First-principles data

| Compound | Space group | Method | Remark | MgPb₄S₄Se–MgPb₄Te₄Se mixing energy (C2/m endmembers as reference) [meV per atom] |
|---|---|---|---|---|
| MgPb₄S₂SeTe₂ | C2/m | GGA-PBEsol | doubtful: the cell and its end members may not have kept one structure | 29.72 |